{"formula": "SnSe", "sg": "F-43m", "xc": "r2SCAN+rVV10", "energy relative to the Pnma structure [meV/atom]": 385.4}
{"formula": "TiSi (titanium silicide)", "sg": "Cmmm, #65", "case": "input structure: Amm2 (No. 38)", "xc": "PBE", "remark": "doubtful: it includes the strain energy of another functional's geometry", "energy relative to the Pnma structure [meV/atom]": 244.3}
{"formula": "C1 Ca1 O3", "sg": "Ama2, #40", "xc": "SCAN", "remark": "doubtful: it includes the strain energy of another functional's geometry", "energy relative to the Pnma structure [meV/atom]": 34.11}
{"formula": "In2O3", "sg": "Pbcn", "xc": "SCAN", "remark": "doubtful: it includes the strain energy of another functional's geometry", "energy relative to the Pnma structure [meV/atom]": -185.3}
{"formula": "NaMgF3 (sodium magnesium fluoride)", "sg": "Cmcm, #63", "case": "relaxed from Cmc2_1", "xc": "PBEsol+D3", "energy relative to the Pnma structure [meV/atom]": 25.62}
{"formula": "BiF3 (bismuth fluoride)", "sg": "P63/mmc, #194", "xc": "SevenNet-0+D3(BJ) (machine-learned potential)", "energy relative to the Pnma structure [meV/atom]": 33.10}
{"formula": "Al1 H1 O2", "sg": "Pnnm, #58", "xc": "revPBE", "remark": "doubtful: it includes the strain energy of another functional's geometry", "energy relative to the Pnma structure [meV/atom]": 48.19}
{"formula": "GeSe", "sg": "P63/mmc", "xc": "PET-OMat-S (machine-learned potential)", "remark": "doubtful: it includes the strain energy of another functional's geometry", "energy relative to the Pnma structure [meV/atom]": 65.08}
{"formula": "CaF2", "sg": "Pmc21", "xc": "LDA", "remark": "doubtful: it includes the strain energy of another functional's geometry", "energy relative to the Pnma structure [meV/atom]": 177.8}
{"formula": "VO2 (vanadium oxide)", "sg": "I41/amd, #141", "xc": "MACE-MPA-0 (machine-learned potential)", "energy relative to the Pnma structure [meV/atom]": -10.05}
{"formula": "CaCo2O4 (calcium cobalt oxide)", "sg": "Cmcm, #63", "xc": "LDA", "remark": "doubtful: it includes the strain energy of another functional's geometry", "energy relative to the Pnma structure [meV/atom]": 128.0}
{"formula": "SnS (tin sulfide)", "sg": "F-43m, #216", "xc": "LDA", "energy relative to the Pnma structure [meV/atom]": 409.1}
{"formula": "HgO (mercury oxide)", "sg": "F-43m, #216", "xc": "PBE+D4", "energy relative to the Pnma structure [meV/atom]": 116.0}
{"formula": "PtGe (platinum germanide)", "sg": "P63mc, #186", "xc": "MS2", "remark": "doubtful: it includes the strain energy of another functional's geometry", "energy relative to the Pnma structure [meV/atom]": 406.9}
{"formula": "cubic SrZrO3", "sg": "Pm-3m, #221", "xc": "LAK", "remark": "doubtful: it includes the strain energy of another functional's geometry", "energy relative to the Pnma structure [meV/atom]": 48.45}
{"formula": "PdGe (palladium germanide)", "sg": "P63/mmc, #194", "case": "starting prototype: NiAs", "xc": "PBEsol", "remark": "doubtful: it includes the strain energy of another functional's geometry", "energy relative to the Pnma structure [meV/atom]": 99.69}
{"formula": "CaH2", "sg": "P42/mnm", "xc": "r2SCAN", "energy relative to the Pnma structure [meV/atom]": 123.3}
{"formula": "Al2 O5 Si1", "sg": "C2/c, #15", "xc": "LDA", "remark": "doubtful: it includes the strain energy of another functional's geometry", "energy relative to the Pnma structure [meV/atom]": 16.14}
{"formula": "CsPbBr3 (cesium lead bromide)", "sg": "I4/mcm, #140", "xc": "LDA", "remark": "doubtful: it includes the strain energy of another functional's geometry", "energy relative to the Pnma structure [meV/atom]": 21.11}
{"formula": "Ca2SiO4", "sg": "P-3m1", "xc": "PBEsol", "energy relative to the Pnma structure [meV/atom]": 136.1}
{"formula": "ZrSi (zirconium silicide)", "sg": "P63/mmc, #194", "xc": "r2SCAN", "remark": "doubtful: it includes the strain energy of another functional's geometry", "energy relative to the Pnma structure [meV/atom]": 635.3}